First-principles data

- cubic Cu (Fm-3m, #225), freestanding NW (wire axis ∥ [110], D = 1.57 nm), 43 atoms/cell: RPBE on rescaled r2SCAN geometries (remark: not checked against measurements) per-atom excess energy E_exc vs. bulk (0 K) 0.234 eV/atom, excess energy per unit nominal surface area at 0 K 1.22 J/m2
- cubic NiSi2 (Fm-3m, #225), freestanding NW (wire axis ∥ [110], D = 1.66 nm), 63 atoms per unit cell, composition Ni21Si42: PBEsol on rescaled r2SCAN geometries (remark: not checked against measurements) per-atom excess energy E_exc vs. bulk (0 K) 0.308 eV/atom, excess energy per unit nominal surface area at 0 K 1.56 J/m2
- cubic Al3Sc (Pm-3m, #221), freestanding NW (wire axis ∥ [111], D = 0.78 nm), 20 atoms per unit cell, composition Al15Sc5: PBEsol on rescaled r2SCAN geometries (remark: not checked against measurements; run without spin, though it may be magnetic) per-atom excess energy E_exc vs. bulk (0 K) 0.957 eV/atom, excess energy per unit nominal surface area at 0 K 1.77 J/m2
- Au (Fm-3m), free-standing 1.47 nm diameter [111] nanowire, 69 atoms per repeat: RPBE on rescaled r2SCAN geometries (remark: not checked against measurements) per-atom excess energy E_exc vs. bulk (0 K) 0.206 eV/atom, excess energy per unit nominal surface area at 0 K 0.67 J/m2
- Ir (Fm-3m), free-standing 0.19 nm thick (100) film, 1 atomic layer: r2SCAN (remark: not checked against measurements; the relaxation wasn't fully converged; magnetic here, unlike the bulk, perhaps spuriously) per-atom excess energy E_exc vs. bulk (0 K) 2.986 eV/atom, excess energy per unit nominal surface area at 0 K 3.22 J/m2
- NbP (I41md), free-standing 0.93 nm diameter [110] nanowire, 20 atoms per repeat, as Nb10P10: PBEsol on rescaled r2SCAN geometries (remark: not checked against measurements; partly reconstructed from the ideal cut) per-atom excess energy E_exc vs. bulk (0 K) 1.016 eV/atom, excess energy per unit nominal surface area at 0 K 2.39 J/m2
- cubic Nb (Im-3m, #229), freestanding NW (wire axis ∥ [111], D = 1.73 nm), 37 atoms/cell: RPBE on rescaled r2SCAN geometries (remark: not checked against measurements) per-atom excess energy E_exc vs. bulk (0 K) 0.534 eV/atom, excess energy per unit nominal surface area at 0 K 2.00 J/m2
- cubic Mo3Al (Pm-3n, #223), freestanding 0.93 nm (100) film, slab of 7 atomic layers ending in aluminum/molybdenum planes on both sides: RPBE on rescaled r2SCAN geometries (remark: not checked against measurements) energy ΔE above the bulk crystal at T = 0 K with Al metal as the reservoir for atoms in excess of stoichiometry 0.491 eV/atom, excess energy normalised by nominal surface area (T = 0 K, extra atoms referred to aluminum metal) 2.37 J/m2
- cubic CoSi2 (Fm-3m, #225), freestanding 1.13 nm (110) film, 6 ML thick: RPBE on rescaled r2SCAN geometries (remark: not checked against measurements) per-atom excess energy E_exc vs. bulk (0 K) 0.216 eV/atom, excess energy per unit nominal surface area at 0 K 1.52 J/m2
- cubic RhAl (Pm-3m, #221), freestanding 1.8 nm (111) film, 21-atomic-layer slab with two Al-terminated surfaces: RPBE on rescaled r2SCAN geometries (remark: not checked against measurements) energy ΔE above the bulk crystal at T = 0 K with Al metal as the reservoir for atoms in excess of stoichiometry 0.126 eV/atom, excess energy normalised by nominal surface area (T = 0 K, extra atoms referred to aluminum metal) 1.34 J/m2
- tetragonal MoSi2 (I4/mmm, #139), freestanding 0.68 nm (110) film, 3 ML thick: PBEsol on rescaled r2SCAN geometries (remark: not checked against measurements) per-atom excess energy E_exc vs. bulk (0 K) 0.592 eV/atom, excess energy per unit nominal surface area at 0 K 2.42 J/m2
- RuSi (Pm-3m), free-standing 1.77 nm thick (111) film, 21 atomic layers, both faces Si-terminated: PBEsol on rescaled r2SCAN geometries (remark: not checked against measurements) excess energy with respect to bulk at 0 K with diamond-cubic silicon as the reference for surplus atoms 0.140 eV/atom, 0 K surface excess energy per nominal area with a diamond-cubic silicon reservoir for off-stoichiometric atoms 1.60 J/m2
- cubic Mo (Im-3m, #229), freestanding 2.28 nm (111) film, 25 ML thick: r2SCAN (remark: not checked against measurements) per-atom excess energy E_exc vs. bulk (0 K) 0.277 eV/atom, excess energy per unit nominal surface area at 0 K 3.22 J/m2
- CoSi (P213), free-standing 1 nm diameter [110] nanowire, 46 atoms per repeat, as Co23Si23: r2SCAN (remark: not checked against measurements; magnetic here, unlike the bulk, perhaps spuriously) per-atom excess energy E_exc vs. bulk (0 K) 0.624 eV/atom, excess energy per unit nominal surface area at 0 K 2.37 J/m2
- orthorhombic NiSi (Pnma, #62), freestanding 2.34 nm (010) film, 14 ML thick: r2SCAN (remark: not checked against measurements) per-atom excess energy E_exc vs. bulk (0 K) 0.128 eV/atom, excess energy per unit nominal surface area at 0 K 2.01 J/m2
- cubic NiAl (Pm-3m, #221), freestanding NW (wire axis ∥ [110], D = 0.47 nm), 6 atoms per unit cell, composition Al3Ni3: PBEsol on rescaled r2SCAN geometries (remark: not checked against measurements) per-atom excess energy E_exc vs. bulk (0 K) 1.617 eV/atom, excess energy per unit nominal surface area at 0 K 2.60 J/m2
- tetragonal WSi2 (I4/mmm, #139), freestanding NW (wire axis ∥ [100], D = 0.57 nm), 6 atoms per unit cell, composition W2Si4: PBEsol on rescaled r2SCAN geometries (remark: not checked against measurements; partly reconstructed from the ideal cut) per-atom excess energy E_exc vs. bulk (0 K) 1.640 eV/atom, excess energy per unit nominal surface area at 0 K 2.77 J/m2
- cubic W (Im-3m, #229), freestanding 2.24 nm (110) film, 10 ML thick: r2SCAN (remark: not checked against measurements) per-atom excess energy E_exc vs. bulk (0 K) 0.314 eV/atom, excess energy per unit nominal surface area at 0 K 3.53 J/m2
- cubic RuAl (Pm-3m, #221), freestanding 0.43 nm (111) film, 5-atomic-layer slab with two Al-terminated surfaces: RPBE on rescaled r2SCAN geometries (remark: not checked against measurements) energy ΔE above the bulk crystal at T = 0 K with Al metal as the reservoir for atoms in excess of stoichiometry 0.683 eV/atom, excess energy normalised by nominal surface area (T = 0 K, extra atoms referred to aluminum metal) 1.73 J/m2
- Rh (Fm-3m), free-standing 1.75 nm thick (110) film, 13 atomic layers: RPBE on rescaled r2SCAN geometries (remark: not checked against measurements) per-atom excess energy E_exc vs. bulk (0 K) 0.214 eV/atom, excess energy per unit nominal surface area at 0 K 2.12 J/m2
- cubic Ag (Fm-3m, #225), freestanding 3.08 nm (111) film, 13 ML thick: RPBE on rescaled r2SCAN geometries (remark: not checked against measurements) per-atom excess energy E_exc vs. bulk (0 K) 0.040 eV/atom, excess energy per unit nominal surface area at 0 K 0.54 J/m2
- tetragonal Al3Ti (I4/mmm, #139), freestanding 0.23 nm (112) film, D022 structure, 1 atomic layer: r2SCAN (remark: not checked against measurements; magnetic here, unlike the bulk, perhaps spuriously) per-atom excess energy E_exc vs. bulk (0 K) 1.337 eV/atom, excess energy per unit nominal surface area at 0 K 1.57 J/m2
- cubic ZrN (Fm-3m, #225), freestanding NW (wire axis ∥ [110], D = 0.61 nm), 8 atoms per unit cell, composition Zr4N4: PBEsol on rescaled r2SCAN geometries (remark: not checked against measurements) per-atom excess energy E_exc vs. bulk (0 K) 1.268 eV/atom, excess energy per unit nominal surface area at 0 K 2.63 J/m2
- Al (Fm-3m), free-standing 1.79 nm thick (100) film, 9 atomic layers: r2SCAN (remark: not checked against measurements) per-atom excess energy E_exc vs. bulk (0 K) 0.121 eV/atom, excess energy per unit nominal surface area at 0 K 1.10 J/m2